Computed values

B₂NP (space group R3m, rhombohedral) by DFT-PBE -> mean electron mass 0.41 electron masses
W₃S₄Se₂, sheet by GLLB-SC -> mean electron mass 0.31 electron masses
AgLiF₂ (space group P4/mmm, tetragonal) by DFT-PBE -> mean electron mass 0.48 electron masses
ordered In₀.₈Al₀.₂P (space group Cm, monoclinic), uniaxially strained by -2.25% along [010] by DFT-PBEsol -> mean electron mass 0.08 electron masses
ZnMg₅O₆ (space group C2/m, monoclinic), +2.4% (001) biaxial strain, out-of-plane dimension fixed by PBE+D3 -> mean electron mass 0.31 electron masses
Pb₆SSe₂Te₃ (space group C2, monoclinic) by DFT-PBE (remark: doubtful) -> mean electron mass 0.15 electron masses
Al2O3 (space group Pna21), -1% biaxial strain in the (001) plane by DFT (r2SCAN) -> mean electron mass 0.40 electron masses
ordered Sn₀.₅Si₀.₅O₂ (space group C2, monoclinic), +2.4% (010) biaxial strain by mBJ -> mean electron mass 0.89 electron masses
PbCdSe2 (space group P3m1) by DFT-PBE -> mean electron mass 0.36 electron masses
LuYCe₂O₆ (space group Pm, monoclinic) by DFT (r2SCAN) -> mean electron mass 2.03 electron masses
Ge₄SSe₂Te (space group Pm, monoclinic), uniaxially strained by +1% along [010] by DFT (LDA) (remark: doubtful) -> mean electron mass 0.22 electron masses
aluminum niobate (AlNbO₄) (space group Imm2, orthorhombic) by DFT-PBE (remark: doubtful) -> mean electron mass 1.59 electron masses
In₃BN₄ (space group P3m1, trigonal) by DFT (r2SCAN) -> mean electron mass 0.08 electron masses
Ga5AlP6 (space group C222), +2.4% biaxial strain in the (001) plane by PBEsol+D3(BJ) -> mean electron mass 0.31 electron masses
TiZrSn₂O₆ (space group P4/mmm, tetragonal) by mBJ (remark: doubtful) -> mean electron mass 0.96 electron masses
In2AlN3 (space group Cmc21), -1.6% biaxial strain in the (100) plane by PW91 -> mean electron mass 0.13 electron masses